First-principles data

[CdCl(OH)(H₂O)₃] in water (distorted trigonal bipyramidal, singlet) was studied in ωB97M-V/SMD//B3LYP-D4 with no outer waters, where its cadmium–chlorine Wiberg bond order (WBO) equals 0.28, its Cd–hydroxido Wiberg BO equals 0.26, its smallest WBI between Cd and a coordinated water molecule equals 0.07 and its maximum Cd–OH₂ Wiberg bond index equals 0.08.